Computed values

Compound, Space group, System, Method, Remark, Surface energy [J/m2], expt.
BeFeF4, Cmcm, (112) surface, r2SCAN+rVV10, -, 0.59, -
VCr2MnAl (20-25) surface, R3m, -, r2SCAN meta-GGA, may be polar, 2.21, -
bismuth phosphide (10-1) surface, C2/m, -, DFT (PBEsol), -, 0.19, -
Be2SeS (102) surface, I-42d, -, r2SCAN meta-GGA, -, 0.62, -
Pt2SnO6 (001) surface, C2/m, -, r2SCAN meta-GGA, -, 1.10, -
baddeleyite-type TiO2, P21/c, (11-1) surface, r2SCAN meta-GGA, -, 1.02, "TiO2 (rutile, P42/mnm): mean surface energy 2.2 J/m² (anhydrous surface)"
TlNbI3Br3 (2-1-13) surface, R3, -, r2SCAN+rVV10, -, 0.16, -
InAl2Sb3 (141) surface, Imm2, -, r2SCAN+rVV10, -, 0.79, -
Cu2Al2Te3Se (001) surface, C2, -, r2SCAN+rVV10, -, 0.57, -
vanadium(V) oxide (001) surface, P4/n, -, r2SCAN meta-GGA, -, 0.14, -
Y2Cu3Zn14 (0001) surface, R-3m, -, r2SCAN meta-GGA, -, 1.30, -
Ca3PbTe4 (210) surface, Pm-3m, -, r2SCAN+rVV10, -, 0.59, -
Mg4CdSe5 (11-21) surface, P3m1, -, r2SCAN+rVV10, may be polar, 0.63, -
PdSbAs (111) surface, P213, -, r2SCAN meta-GGA, -, 0.98, -
Ga4GeS4 (210) surface, Pa-3, -, r2SCAN meta-GGA, -, 0.71, -
PbSnGe2Te4 (01-18) surface, R3m, -, r2SCAN meta-GGA, -, 0.23, -
(BF3)(PF3), P213, (111) slab, r2SCAN+rVV10, -, 0.02, -
nickel dichromate (1-10) surface, P-1, -, r2SCAN+U, -, 0.33, -
Ag2CuAsSe4 (112) surface, I-4, -, r2SCAN+rVV10, -, 0.46, -
RbHg3Cd3GeAs3S12 (10-11) surface, R3, -, r2SCAN meta-GGA, may be polar, 0.44, -
TiNbTe4 (100) surface, P2/c, -, r2SCAN+D4, -, 0.15, -
SrPb4Se5 (112) surface, I4/m, -, r2SCAN+rVV10, -, 0.48, -
ThCr2Si2-type LaIr2Si2 (105) surface, -, -, r2SCAN meta-GGA, -, 1.63, -
La2ZnSnO6, P21/c, (11-2) surface, r2SCAN meta-GGA, -, 1.19, -
Ca2BiNbO6 (100) surface, P21/c, -, r2SCAN meta-GGA, -, 0.82, -
Bi2SF4 (0001) surface, R3m, -, r2SCAN+rVV10, -, 0.63, -
MgAl2SiP4, I-4, (100) surface, r2SCAN+rVV10, -, 1.38, -
Hf2AlSi2, Immm, (011) surface, r2SCAN meta-GGA, -, 1.52, -
Cs2Hf2Ge3Ta2O16 (001) surface, Cmm2, -, r2SCAN meta-GGA, may be polar, 0.96, -
Pt7Al3O6 (01-11) surface, P-3m1, -, r2SCAN meta-GGA, -, 1.65, -
Pt7Ga (111) surface, Fm-3m, -, r2SCAN meta-GGA, -, 1.58, -
Sc2InS4 (001) surface, C2/m, -, r2SCAN meta-GGA, -, 0.35, -